At the vdW-DF level, the (100) surface of VNbO4 (P-421m) (4.7 Å film) shows an E_vac − E_VBM of 5.21 eV.